{"compound": "Au3Ga3Se4Te2", "system": "two-dimensional crystal", "method": "PBE", "remark": "doubtful", "E_vac − EF [eV]": 5.36}
{"compound": "ZrSnSe3Te", "system": "two-dimensional crystal, +3% in-plane biaxial strain", "method": "PBEsol", "remark": "doubtful", "E_vac − EF [eV]": 5.60}